According to r2SCAN+rVV10, orthorhombic Ni$_{3}$ThY$_{3}$CsC$_{9}$ (Pmn2$_{1}$) (partner: Mg(0001)) has a r2SCAN+rVV10 work of adhesion W$_{ad}$ with Mg(0001) of 0.44 J m-2, a r2SCAN+rVV10 wetting ratio with Mg(0001) of 0.31 and an excess energy per unit area of the interface with magnesium (0001) at the r²SCAN+rVV10 level of 0.53 J m-2.